Computed values

trigonal Mg₆Au₁₀Zn in P3̄1m was studied in r²SCAN, where its interband ε2 (3 eV) equals 4.7 and its interband ε2 (5 eV) equals 3.6.
orthorhombic YAlSi in Cmcm was studied in r²SCAN, where its interband ε2 (3 eV) equals 18 and its interband ε2 (5 eV) equals 9.3.
Within r²SCAN, monoclinic Ca₂MgPt₂Ga₃ in Cm is found to have an interband ε2 (0.5 eV) of 80, an interband ε2 (0.75 eV) of 42, an interband ε2 (1 eV) of 30, an interband ε2 (1.25 eV) of 23, an interband ε2 (1.5 eV) of 23 and an interband ε2 (2 eV) of 10.
orthorhombic ScCuAu₂ in Pmmn was studied in r²SCAN, where its interband ε2 (0.5 eV) equals 82, its interband ε2 (0.75 eV) equals 36, its interband ε2 (1 eV) equals 23, its interband ε2 (1.25 eV) equals 21, its interband ε2 (1.5 eV) equals 15 and its interband ε2 (2 eV) equals 11.
La2Cu7Zn3 in P2/m was studied in r²SCAN, where its interband ε2 (0.5 eV) equals 96, its interband ε2 (0.75 eV) equals 65, its interband ε2 (1 eV) equals 47, its interband ε2 (1.25 eV) equals 29, its interband ε2 (1.5 eV) equals 19 and its interband ε2 (2 eV) equals 7.6.
Within r²SCAN, tetragonal YScMn₂Si₂ in P4mm is found to have an interband ε2 (0.5 eV) of 28, an interband ε2 (0.75 eV) of 25, an interband ε2 (1 eV) of 29, an interband ε2 (1.25 eV) of 24, an interband ε2 (1.5 eV) of 23 and an interband ε2 (2 eV) of 17.
Within r²SCAN, V2FeNi9 in P4/mmm is found to have an interband ε2 (3 eV) of 19 and an interband ε2 (5 eV) of 6.3.
Within r²SCAN, orthorhombic TiCoNiRh in Pmmm is found to have an interband ε2 (0.5 eV) of 30, an interband ε2 (0.75 eV) of 22, an interband ε2 (1 eV) of 23, an interband ε2 (1.25 eV) of 25, an interband ε2 (1.5 eV) of 35 and an interband ε2 (2 eV) of 50.
monoclinic Rh₃Pt₄Cu₂ in C2/m was studied in r²SCAN, where its interband ε2 (0.5 eV) equals 156, its interband ε2 (0.75 eV) equals 103, its interband ε2 (1 eV) equals 85, its interband ε2 (1.25 eV) equals 77, its interband ε2 (1.5 eV) equals 60 and its interband ε2 (2 eV) equals 30.
La4CuGa in P21/m was studied in r²SCAN, where its interband ε2 (3 eV) equals 10 and its interband ε2 (5 eV) equals 5.3.
cubic HfCoNiZn in F4̄3m was studied in r²SCAN, where its interband ε2 (0.5 eV) equals 51, its interband ε2 (0.75 eV) equals 33, its interband ε2 (1 eV) equals 28, its interband ε2 (1.25 eV) equals 30, its interband ε2 (1.5 eV) equals 23 and its interband ε2 (2 eV) equals 21.
Within r²SCAN, TiPd2Pt3 in Cmmm is found to have an interband ε2 (0.5 eV) of 82, an interband ε2 (0.75 eV) of 50, an interband ε2 (1 eV) of 40, an interband ε2 (1.25 eV) of 39, an interband ε2 (1.5 eV) of 38 and an interband ε2 (2 eV) of 44.
Within r²SCAN, orthorhombic Ca₆Mg₅Ag in Cmmm is found to have an interband ε2 (3 eV) of 4.9 and an interband ε2 (5 eV) of 2.0.
orthorhombic Sr₃Sb₂O in Cmcm was studied in r2SCAN+rVV10, where its interband ε2 (3 eV) equals 4.1 and its interband ε2 (5 eV) equals 6.9.
cubic SrLaMg₂ in Fm3̄m was studied in r²SCAN, where its interband ε2 (3 eV) equals 6.6 and its interband ε2 (5 eV) equals 2.9.
Within r²SCAN, Ca5PtGe2 in I4/mcm is found to have an interband ε2 (0.5 eV) of 37, an interband ε2 (0.75 eV) of 30, an interband ε2 (1 eV) of 20, an interband ε2 (1.25 eV) of 14, an interband ε2 (1.5 eV) of 13 and an interband ε2 (2 eV) of 7.7.
Y4RhTe2Se in P2/m was studied in r2SCAN+rVV10, where its interband ε2 (0.5 eV) equals 37, its interband ε2 (0.75 eV) equals 23, its interband ε2 (1 eV) equals 9.1, its interband ε2 (1.25 eV) equals 4.5, its interband ε2 (1.5 eV) equals 3.6 and its interband ε2 (2 eV) equals 5.0.
Within r²SCAN, tetragonal Sc₂RhGa in P4/mmm is found to have an interband ε2 (0.5 eV) of 19, an interband ε2 (0.75 eV) of 16, an interband ε2 (1 eV) of 23, an interband ε2 (1.25 eV) of 39, an interband ε2 (1.5 eV) of 25 and an interband ε2 (2 eV) of 17.
Within r²SCAN, Y2Pd2Pt4B in I4/mmm is found to have an interband ε2 (3 eV) of 15 and an interband ε2 (5 eV) of 9.8.
ScHf2Ir9 in P4/mmm was studied in r²SCAN, where its interband ε2 (0.5 eV) equals 58, its interband ε2 (0.75 eV) equals 42, its interband ε2 (1 eV) equals 39, its interband ε2 (1.25 eV) equals 45, its interband ε2 (1.5 eV) equals 25 and its interband ε2 (2 eV) equals 24.
monoclinic Tl₃YSn₂Se₆ in C2/m was studied in r2SCAN+rVV10, where its interband ε2 (3 eV) equals 10 and its interband ε2 (5 eV) equals 9.6.
orthorhombic ScNi₆Cu₆ in Immm was studied in r²SCAN, where its interband ε2 (3 eV) equals 13 and its interband ε2 (5 eV) equals 6.7.
Within r²SCAN, tetragonal TiV₂B₂ in P4/mbm is found to have an interband ε2 (3 eV) of 20 and an interband ε2 (5 eV) of 13.
Within r²SCAN, Sc2ZrAl in I-4m2 is found to have an interband ε2 (0.5 eV) of 67, an interband ε2 (0.75 eV) of 43, an interband ε2 (1 eV) of 30, an interband ε2 (1.25 eV) of 32, an interband ε2 (1.5 eV) of 31 and an interband ε2 (2 eV) of 24.